1T-TiSSe in P3m1 by PET-OMAD-S (machine-learned potential) (remark: doubtful: it includes the strain energy of another functional's geometry) → ΔH_f -1.26 eV atom⁻¹
Al2CoHf in Cmcm by DFT-HSE06 (remark: doubtful: it includes the strain energy of another functional's geometry) → ΔH_f -0.44 eV atom⁻¹
Ni3Co3Mn in P6_3/m by DFT-r2SCAN → ΔH_f -0.05 eV atom⁻¹
SnSrS2 in P2_1/m by DFT-HSE06 (remark: doubtful: it includes the strain energy of another functional's geometry) → ΔH_f -1.33 eV atom⁻¹
PdPtNi2SiGe in P21/m by N12 (remark: doubtful: it includes the strain energy of another functional's geometry) → ΔH_f -0.70 eV atom⁻¹
PbAu2PtLa4 in Cm by DFT-PBEsol → ΔH_f -0.78 eV atom⁻¹
PtSn2S6 in C2/m by r2SCAN+D3(BJ)-ATM (remark: doubtful: it includes the strain energy of another functional's geometry) → ΔH_f -0.59 eV atom⁻¹
Bi4Pt2Rh in C2/m by DFT-HSE06 (remark: doubtful: it includes the strain energy of another functional's geometry) → ΔH_f -0.36 eV atom⁻¹
ZnCaO2 in Pmmn by DFT-PBEsol → ΔH_f -2.19 eV atom⁻¹
Ca2H3Br in P-3m1 by DFT-r2SCAN → ΔH_f -1.12 eV atom⁻¹
TaHf3S2Te3Se3 in Pm by r2SCAN+D3(BJ) → ΔH_f -1.23 eV atom⁻¹
lithium azide (LiN3) in R-3m by WC (remark: doubtful: it includes the strain energy of another functional's geometry) → ΔH_f -0.25 eV atom⁻¹ [observed: LiN3 (C2/m): formation enthalpy 11 kJ/mol]
SnCu3 in Pm-3m by PET-OMat-S (machine-learned potential) → ΔH_f 0.04 eV atom⁻¹ [observed: SnCu3 (ε): formation enthalpy -30 kJ/mol]
InTi5 in Cmmm by OFR2 (remark: doubtful: it includes the strain energy of another functional's geometry) → ΔH_f -0.10 eV atom⁻¹
GaPd2La in R-3m by SCAN+rVV10 (remark: doubtful: it includes the strain energy of another functional's geometry) → ΔH_f -0.90 eV atom⁻¹
GaAlS3 in Pnma by rev-vdW-DF2 (remark: doubtful: it includes the strain energy of another functional's geometry) → ΔH_f -1.01 eV atom⁻¹
Sr2RuCuO6 in R3 by WC (remark: doubtful: it includes the strain energy of another functional's geometry) → ΔH_f -1.74 eV atom⁻¹
SnNiPt3Pd3 in Amm2 by DFT-PBEsol → ΔH_f -0.22 eV atom⁻¹
Al3Ir2Mn in P4/mmm by DFT-PBEsol → ΔH_f -0.70 eV atom⁻¹
La2AgSi in P21/m by DFT-r2SCAN → ΔH_f -0.50 eV atom⁻¹
K2H2SSe in P-1 by DFT-r2SCAN → ΔH_f -0.87 eV atom⁻¹
Al10Co4TiTa in C2/m by SevenNet-0 (machine-learned potential) → ΔH_f -0.31 eV atom⁻¹
Al2FeRu in Fm-3m by PET-OMat-S (machine-learned potential) → ΔH_f -0.47 eV atom⁻¹
In4Ti5 in I4/mmm by mBEEF (remark: doubtful: it includes the strain energy of another functional's geometry) → ΔH_f -0.19 eV atom⁻¹
Zn4RhIrCa2 in Amm2 by optB88-vdW (remark: doubtful: it includes the strain energy of another functional's geometry) → ΔH_f -0.45 eV atom⁻¹
Co7Rh4Ru3 in P3m1 by DFT-PBEsol → ΔH_f 0.09 eV atom⁻¹
Y5N in R-3m by WC → ΔH_f -0.67 eV atom⁻¹
Hf3S2SeTe3 in Cm, two-dimensional structure, 1 monolayer by TM (remark: doubtful: it includes the strain energy of another functional's geometry) → ΔH_f -1.15 eV atom⁻¹
LuInO3 in Cmcm by DFT-r2SCAN → ΔH_f -2.81 eV atom⁻¹
Ge3As2P in C2/m, sheet, 1 layer by r2SCAN+D3(BJ) → ΔH_f 0.03 eV atom⁻¹
Na3Sr3Sb2Bi in P-62m by PET-OMat-S (machine-learned potential) → ΔH_f -0.79 eV atom⁻¹
Zr2TaSe5Te in Cm, sheet, 1 layer by rVV10 → ΔH_f -0.91 eV atom⁻¹